First-principles data

r2SCAN run on Cs3RbAg2P2 in Pm, neutral Rb-on-Ag antisite, 32-atom cell, from the pure elements finished: formation energy = 1.53 eV
r2SCAN run on Zr4BN2 in P21/m, neutral N vacancy, 28-atom cell, from the pure elements finished: formation energy = 4.30 eV
r2SCAN+SOC run on LaPt₃Al₂ in No. 191, neutral Al-site vacancy, 36-atom supercell, referenced to the pure elements (remark: doubtful: it includes the strain energy of another functional's geometry) finished: formation energy = 1.99 eV
LDA run on BaPd₄BiP₂ in No. 123, neutral Pd-site vacancy, 32-atom supercell, referenced to the pure elements (remark: doubtful: it includes the strain energy of another functional's geometry) finished: formation energy = 1.09 eV
HSE06 run on UCu₅ in No. 216, neutral Cu-site vacancy (16-fold site), U-rich limit, 24-atom supercell (remark: doubtful: it includes the strain energy of another functional's geometry) finished: formation energy = -4.08 eV
PBEsol run on NaIn₂GaI₄ in No. 10, neutral I-site vacancy (next to 1 Ga, 3 In and 2 Na), 32-atom supercell, referenced to the pure elements finished: formation energy = 2.76 eV
r2SCAN run on LuRhSn in No. 157, neutral antisite Rh on the Sn sublattice, 27-atom supercell, referenced to the pure elements finished: formation energy = 1.29 eV
PBEsol run on LaSe2 in C2/m, neutral La vacancy, 24-atom cell, Se-rich finished: formation energy = 2.57 eV